Simulation summary

Q: What does ωB97M-V//ωB97X-D3(BJ) give for electron-impact ion-pair formation from gas-phase AlH₂(OH) yielding AlH₂⁺ and OH⁻ (remark: not checked against measurements)?
A: The thermochemical threshold energy at 0 K is 10.85 eV.

Task: estimate the ωB97M-V//ωB97X-D3(BJ) result for the gas-phase dissociative electron attachment e⁻ + SiF(NMe2)2 → Si(NMe2)2 + F⁻ (remark: not checked against measurements).
Answer: thermochemical threshold energy at 0 K 1.20 eV

Task: estimate the r2SCAN-D4//ωB97X-D3(BJ) result for the gas-phase dissociative ionization e⁻ + GaMe2(NEtMe) → GaMe(NEtMe) + CH3⁺ + 2 e⁻ (remark: not checked against measurements).
Answer: thermochemical threshold energy at 0 K 13.16 eV

Q: What does CCSD(T)//ωB97X-D3(BJ) give for the gas-phase dissociative electron attachment e⁻ + SiH3(SMe) → SiH2(SMe)⁻ + H (remark: not checked against measurements)?
A: The thermochemical threshold energy at 0 K is 2.11 eV.

Task: estimate the r2SCAN-D4//ωB97X-D3(BJ) result for the gas-phase dissociative ionization e⁻ + TaCl3(OtBu) → TaCl3 + OtBu⁺ (rearranged) + 2 e⁻ (remark: not checked against measurements; a ground state's spin is unsure).
Answer: thermochemical threshold energy at 0 K 10.57 eV

Q: What does PBE0-D3(BJ)//ωB97X-D3(BJ) give for the gas-phase dissociative ionization e⁻ + Hf(NH2)2(NMe2) → Hf(NH2)(NMe2)⁺ + NH2 + 2 e⁻ (remark: not checked against measurements)?
A: The thermochemical threshold energy at 0 K is 10.22 eV.

Task: estimate the r2SCAN-D4//ωB97X-D3(BJ) result for the gas-phase dissociative ionization e⁻ + Ga(OMe)3 → Ga(OMe)2⁺ + OCH3 + 2 e⁻ (remark: not checked against measurements).
Answer: thermochemical threshold energy at 0 K 10.92 eV

Q: What does CCSD(T)//ωB97X-D3(BJ) give for the gas-phase dissociative ionization e⁻ + C2F3I → C2F3⁺ + I + 2 e⁻ (parent molecule: trifluoroiodoethylene) (remark: a ground state's spin is unsure)?
A: The thermochemical threshold energy at 0 K is 12.97 eV.

Task: estimate the CCSD(T)//ωB97X-D3(BJ) result for ion-pair production in the gas phase (e + WSF → WS⁺ + F⁻ + e) (remark: not checked against measurements).
Answer: thermochemical threshold energy at 0 K 10.09 eV

Q: What does B2GP-PLYP-D3(BJ)//ωB97X-D3(BJ) give for the gas-phase ion-pair formation e⁻ + [InCl3]2 → InCl3⁺ + InCl3⁻ + e⁻ (remark: not checked against measurements)?
A: The thermochemical threshold energy at 0 K is 9.99 eV.

Q: What does PBE0-D3(BJ)//ωB97X-D3(BJ) give for the gas-phase dissociative electron attachment e⁻ + HfCp2Me → HfCpMe⁻ + Cp (remark: not checked against measurements)?
A: The thermochemical threshold energy at 0 K is 4.27 eV.

Q: What does r2SCAN-D4//ωB97X-D3(BJ) give for the gas-phase ion-pair formation e⁻ + InMe → In⁺ + CH3⁻ + e⁻ (remark: not checked against measurements)?
A: The thermochemical threshold energy at 0 K is 8.06 eV.

Task: estimate the ωB97M-V//ωB97X-D3(BJ) result for the gas-phase dissociative ionization e⁻ + GeMe3(Me-amd) → GeMe2(Me-amd)⁺ + CH3 + 2 e⁻ (Me-amd: N,N'-dimethylacetamidinato) (remark: not checked against measurements).
Answer: thermochemical threshold energy at 0 K 7.69 eV

Task: estimate the B2GP-PLYP-D3(BJ)//ωB97X-D3(BJ) result for the gas-phase dissociative ionization e⁻ + Ge(vinyl) → Ge + C2H3⁺ + 2 e⁻ (remark: not checked against measurements; an atom's spin-orbit lowering may be too small).
Answer: thermochemical threshold energy at 0 K 11.63 eV

Task: estimate the CCSD(T)//ωB97X-D3(BJ) result for the dissociation of an isolated InH(NH₂)₂ molecule into In(NH₂)₂ and H⁻ upon capture of a free electron (remark: not checked against measurements).
Answer: thermochemical threshold energy at 0 K 2.33 eV

Task: estimate the CCSD(T)//ωB97X-D3(BJ) result for dissociative electron capture by gaseous SiHF₃ to give SiHF₂⁻ and atomic fluorine (remark: not checked against measurements).
Answer: thermochemical threshold energy at 0 K 5.36 eV

Q: What does B2GP-PLYP-D3(BJ)//ωB97X-D3(BJ) give for the gas-phase dissociative electron attachment e⁻ + MoO2MeCl → MoO2Cl⁻ + CH3 (remark: not checked against measurements; a ground state's spin is unsure)?
A: The thermochemical threshold energy at 0 K is 0.76 eV.

Q: What does B2GP-PLYP-D3(BJ)//ωB97X-D3(BJ) give for the gas-phase dissociative ionization e⁻ + InMe2F → InMeF⁺ + CH3 + 2 e⁻ (remark: not checked against measurements)?
A: The thermochemical threshold energy at 0 K is 9.77 eV.

Task: estimate the ωB97M-V//ωB97X-D3(BJ) result for electron-impact ion-pair formation from gas-phase PtO(OH)₂ yielding PtO(OH)⁺ and OH⁻ (remark: not checked against measurements; unsure, as CCSD(T) disagrees).
Answer: thermochemical threshold energy at 0 K 10.43 eV

Task: estimate the PBE0-D3(BJ)//ωB97X-D3(BJ) result for dissociative ionization of gas-phase GaBr₂I by electron impact to give GaBr₂⁺ + I + 2e⁻ (remark: not checked against measurements).
Answer: thermochemical threshold energy at 0 K 10.69 eV

Q: What does ωB97M-V//ωB97X-D3(BJ) give for the gas-phase dissociative electron attachment e⁻ + ZrCp2Me2 → ZrCpMe2⁻ + Cp (remark: not checked against measurements; a ground state's spin is unsure)?
A: The thermochemical threshold energy at 0 K is 4.05 eV.

Task: estimate the PBE0-D3(BJ)//ωB97X-D3(BJ) result for ion-pair production in the gas phase (e + PFBr₂ → PFBr⁺ + Br⁻ + e) (remark: not checked against measurements).
Answer: thermochemical threshold energy at 0 K 8.22 eV

Task: estimate the CCSD(T)//ωB97X-D3(BJ) result for dissociative ionization of gas-phase GaCl₂(OH₂) by electron impact to give GaCl(OH₂)⁺ + Cl + 2e⁻ (remark: not checked against measurements).
Answer: thermochemical threshold energy at 0 K 10.94 eV

Q: What does B2GP-PLYP-D3(BJ)//ωB97X-D3(BJ) give for the gas-phase dissociative ionization e⁻ + W(CO)3(NH3) → W(CO)3 + NH3⁺ + 2 e⁻ (remark: not checked against measurements)?
A: The thermochemical threshold energy at 0 K is 11.74 eV.

Q: What does PBE0-D3(BJ)//ωB97X-D3(BJ) give for ion-pair production in the gas phase (e + CClBr → CBr⁺ + Cl⁻ + e) (remark: not checked against measurements)?
A: The thermochemical threshold energy at 0 K is 8.82 eV.

Task: estimate the r2SCAN-D4//ωB97X-D3(BJ) result for the gas-phase dissociative ionization e⁻ + TeH(tBu) → TeH + tBu⁺ + 2 e⁻ (remark: not checked against measurements).
Answer: thermochemical threshold energy at 0 K 8.52 eV

Task: estimate the PBE0-D3(BJ)//ωB97X-D3(BJ) result for the gas-phase ion-pair formation e⁻ + ZrCl4(SMe2) → ZrCl4⁻ + Me2S⁺ + e⁻ (remark: not checked against measurements).
Answer: thermochemical threshold energy at 0 K 7.65 eV

Q: What does B2GP-PLYP-D3(BJ)//ωB97X-D3(BJ) give for ion-pair production in the gas phase (e + C₆F₁₄ → CF₃CF₂CF₂CF₂CF₂CF₂⁺ + F⁻ + e) (parent molecule: perfluorohexane) (remark: not checked against measurements)?
A: The thermochemical threshold energy at 0 K is 10.79 eV.

Q: What does ωB97M-V//ωB97X-D3(BJ) give for dissociative ionization of gas-phase IrO₂I by electron impact to give IrOI⁺ + O + 2e⁻ (remark: not checked against measurements; a ground state's spin is unsure; spin-contaminated)?
A: The thermochemical threshold energy at 0 K is 14.30 eV.

Q: What does PBE0-D3(BJ)//ωB97X-D3(BJ) give for the gas-phase ion-pair formation e⁻ + SiHFBrI → SiHBrI⁺ + F⁻ + e⁻ (remark: not checked against measurements)?
A: The thermochemical threshold energy at 0 K is 10.49 eV.

Task: estimate the ωB97M-V//ωB97X-D3(BJ) result for electron-impact ion-pair formation from gas-phase Rh(OH)₂ yielding Rh(OH)⁺ and OH⁻ (remark: not checked against measurements; a ground state's spin is unsure).
Answer: thermochemical threshold energy at 0 K 9.94 eV

Q: What does PBE0-D3(BJ)//ωB97X-D3(BJ) give for the gas-phase dissociative electron attachment e⁻ + GeMe2(NH2) → GeMe2⁻ + NH2 (remark: not checked against measurements)?
A: The thermochemical threshold energy at 0 K is 1.99 eV.